First-principles data

At the HSE06+D3(BJ) level, monoclinic Pt4TeS3Se4 (Cm) (remark: doubtful: it relaxed to a cell whose proportions differ from the given one's by over 8%) shows a volume of 18.9 Å³ per atom.
According to HSE06, tetragonal RuAl7 (P4/mmm) (remark: without LO-TO splitting) has a top optical phonon of 363 cm⁻¹.
At the SG4 level, FrK2F3 (P-3m1) (+1.2% uniaxial strain along [0001]) shows a volume of 22.4 Å³ per atom.
At the r2SCAN level, monoclinic Ta2AgPdAl2 (C2/m) shows an energy of formation of -0.24 eV per atom.
According to r2SCAN, rhombohedral KO3At (R3c) has a hole mass (harmonic mean over directions) of 0.320 m_e.
According to PBEsol, Mg2Ge2PBi3 (C2) (+2.25% shear strain between [001] and [010]) (remark: without LO-TO splitting) has a top optical phonon of 345 cm⁻¹.
At the HSE06 level, rhombohedral Mg3Hg2SSe4 (R3m) shows a calculated smallest direct gap of 1.016 eV and a hole mass (harmonic mean over directions) of 0.277 m_e.
According to rVV10, PtSeTe (C2/m) (+1.5% shear strain between [010] and [001]) has a density of states within about 0.2 eV of the Fermi level of 0.393 states/eV per atom, an energy relative to the unstrained cell of 0.763 meV/atom and a shear stress of 0.674 GPa.